First-principles data

orthorhombic cadmium orthoborate (Pnnm) | HISS | calculated band gap by HISS 4.20 eV | calculated excess of the least direct gap over the band gap by HISS 0.00 eV